Computed values

Within transition-state theory on rev-vdW-DF2//r2SCAN+rVV10 (no better than guessing on published processes), the initial uptake of bis(tert-butylimido)bis(dimethylamido)molybdenum after the inhibitor 3-hexyne (100 Pa; a layer with a one-molecule gap in each cell wherever it stays) on pristine TiN(100) against an amorphous Al2O3 surface carrying 7.2 OH groups per nm² (precursor pressure of 10 Pa) (remark: this method missed its lab check on sticking probabilities; first steps on ideal surfaces, not a film's selectivity; one patch of a glass that a learned potential made; the limits are for a further step that takes 1 s or no time; the slab has a lower form; this approach missed its lab check on selectivity; uptake on TiN(100) is rough) is found to have a lower bound of log10 of the TiN(100)-to-Al2O3 uptake-rate ratio at 250 °C of 0.3, a lower bound of log10 of the TiN(100)-to-Al2O3 uptake-rate ratio at 350 °C of -21.3, an upper estimate of the log10 relative uptake rate, TiN (100) versus Al2O3, at 250 °C of 1.6 and an upper estimate of the log10 relative uptake rate, TiN (100) versus Al2O3, at 350 °C of -14.5.